| Crystal | System | Theory | Remark | Bond-averaged ICOHP before surface treatment for the retained back bonds to hafnium of a raised surface oxygen atom binding 2 added H [eV] | ICOHP_avg of retained O–Hf back bonds following the modification step (lifted surface O coordinated by 2 introduced H) [eV] |
|---|---|---|---|---|---|
| a rearranged form of amorphous HfO2 with F, after adsorbing 1.7 HF per nm² | 1.20 nm² cell | r2SCAN+rVV10 | a rebuilt layer, which a real surface needn't reach; from a provisional projection; one patch of a glass that a learned potential made | -6.34 | -3.52 |